Simulation summary

Within r2SCAN, Ca2IrZn3 (R-3m, #166) is found to have an unscreened free-electron (Drude) plasma energy of 4.44 eV, a minimum Drude plasma frequency over polarization directions of 4.29 eV, a lowest plasmon energy of 11.98 eV, a −ε′/ε″ (633 nm) of 0.58, an absorptance averaged over the solar spectrum in the opaque limit of 37 % and a visible transmittance T_vis at a film thickness of 10 nm of 32 %. Within r2SCAN+rVV10 shifted to the HSE06 gap, Li2ThSnSe4 (P2/m, #10) is found to have a refractive index in the long-wavelength limit of 2.87, an electronic part of the relative permittivity (ε_el) of 8.25, a refractive index at 589 nm of 3.30, an optical birefringence (λ → ∞) of 0.280, a double refraction for 589 nm light of 0.483 and an E_onset (direct absorption, α = 1/μm) of 2.30 eV. ordered Hf0.5Ti0.5As (R3m, #160) was studied in r2SCAN, where its NN Ti–As separation equals 2.56 Å and its NN Hf–As separation equals 2.64 Å. Within r2SCAN, LuNiAl2 (Cmcm) is found to have a G-modulus of 70.4 GPa, a Young's modulus of 173 GPa, a Poisson's ratio (μ) of 0.23, a D_calc of 7.13 g/cm³, a bulk modulus B of 105 GPa and a universal anisotropy index A^U of 0.53. RbAgYCl6 (C2, #5) was studied in r2SCAN+rVV10, where its conduction-band density-of-states effective mass equals 12 mₑ, its N_C (300 K) equals 9.9e+20 cm^-3, its gap to the next-higher conduction band in the same spin channel equals 4.16 eV, its hole effective mass m_h* equals 7.8 mₑ, its hole density-of-states effective mass equals 6.4 mₑ and its VB effective density of states at 300 K equals 4.1e+20 cm^-3. BaPuN2 (P63/mmc, #194) was studied in r2SCAN, where its DOS at the Fermi level (SOC included) equals 0.04 per eV per atom. LiTl2IrCl6 (P-3m1, #164) was studied in r2SCAN+rVV10, where its NN Ir–Cl separation equals 2.35 Å, its NN Li–Cl separation equals 2.50 Å and its NN Tl–Cl separation equals 3.30 Å. Cs2LiCdSb2 (Ibam, #72) was studied in r2SCAN+rVV10, where its magnetization M equals 0.08 μB per atom. Within r2SCAN+U+rVV10, Tl2VCl4 (I4/mmm, #139) is found to have a Tl 6s orbital occupancy per atom of 2.0, a centroid of the occupied Tl 6s PDOS (E_VBM = 0) of -4.37 eV, a Tl 6p orbital occupancy per atom of 0.7, a V 3d orbital occupancy per atom of 3.6, a centroid of the occupied V 3d PDOS (E_VBM = 0) of -0.98 eV and a Cl 3p orbital occupancy per atom of 5.5. LaY2N3 (C2/m, #12) was studied in r2SCAN, where its C11 equals 287 GPa, its C12 equals 86.2 GPa, its C13 equals 84.1 GPa, its C22 equals 283 GPa, its C23 equals 84.1 GPa and its C33 equals 298 GPa. La2CuS4 (P21/c, #14) was studied in r2SCAN, where its K/μ equals 2.13, its longitudinal sound velocity equals 4.59 km s⁻¹, its transverse wave speed c_T equals 2.47 km s⁻¹, its v_m equals 2.75 km s⁻¹, its θ_D equals 292 K and its minimal lattice thermal conductivity (k_min) equals 0.67 W/m·K. CsCuAlF6 (Imma, #74) was studied in r2SCAN shifted to the HSE06 gap, where its refractive index in the long-wavelength limit equals 1.44, its electronic part of the relative permittivity (ε_el) equals 2.08, its refractive index at 589 nm equals 1.45, its optical birefringence (λ → ∞) equals 0.039, its double refraction for 589 nm light equals 0.043 and its reciprocal dispersive power equals 92. Within r2SCAN, LaMgGa6 (Pmm2, #25) is found to have a real part of the relative permittivity at 633 nm of -18 and an imaginary dielectric function ε_2(633 nm) of 29. Within r2SCAN, Hf3Ni2IrGa3 (P-62m, #189) is found to have a magnitude of C_Q(Ni) of 23.1 MHz, a highest nuclear quadrupole resonance frequency of nickel of 11.5 MHz, a principal EFG component V_zz at the Ga site of 3.67 ×10²¹ V/m², a Ga-site field-gradient asymmetry parameter of 0.22, a magnitude of C_Q(Ga) of 15.2 MHz and a highest nuclear quadrupole resonance frequency of gallium of 7.64 MHz. Within r2SCAN, Co2Ni3Pd (R-3m, #166) is found to have an average atomic basin volume of cobalt from Bader analysis of 10.7 Å3, an average atomic basin volume of nickel from Bader analysis of 10.9 Å3 and an average atomic basin volume of palladium from Bader analysis of 14.6 Å3. Within r2SCAN + SOC, Cs4(HSeO4)(HSO4)3 (P1, #1) is found to have a hole-band spin splitting of 0.00 meV and a conduction-band spin splitting of 0.00 meV. TiTaFe4 (F-43m, #216) was studied in r2SCAN, where its magnetization M equals 1.20 μB per atom. Within r2SCAN, Ca4Ag5Zn2 (P2/m, #10) is found to have a position of the reflectivity dip of 670 nm and a minimum reflectance of the dip of 68 %. Within r2SCAN+rVV10, Cs5H3Br2 (C2/m, #12) is found to have an electron effective mass along the b axis of 0.64 mₑ, an electron mass 13° off the c-axis of 0.86 mₑ and a CB effective mass m_e* at 13° from the a* direction of 4.2 mₑ. Within r2SCAN, 119Sn Mössbauer spectroscopy of Y2Ru5SnB2 (P4/mbm, #127) is found to have a Sn IS vs. CaSnO3 or SnO2 of 1.35 mm/s, a QS(Sn) of -1.03 mm/s, a principal EFG component V_zz at the Sn site of 12.5 ×10²¹ V/m² and a Sn-site field-gradient asymmetry parameter of 0.00. Ti3GeCN (P-3m1, #164) was studied in r2SCAN, where its unscreened free-electron (Drude) plasma energy equals 3.47 eV, its minimum Drude plasma frequency over polarization directions equals 3.00 eV, its lowest plasmon energy equals 16.19 eV, its −ε′/ε″ (633 nm) equals 0.20, its absorptance averaged over the solar spectrum in the opaque limit equals 40 % and its visible transmittance T_vis at a film thickness of 10 nm equals 26 %. Within r2SCAN, Ca3Ni4Sn2 (C2/m, #12) is found to have a CIELAB lightness L* of 75, a CIE a* of 2, a color parameter b* of 0.00 and a colour coordinate C* (CIELAB) of 2. Zr2ZnAs (P21/m) was studied in r2SCAN, where its reflectance (λ = 450 nm) equals 44 %, its reflectance (λ = 550 nm) equals 45 %, its reflectance (λ = 633 nm) equals 47 % and its reflectance (λ = 650 nm) equals 47 %. TaNbCrFe (P4mm, #99) was studied in r2SCAN, where its bulk elastic modulus equals 195 GPa.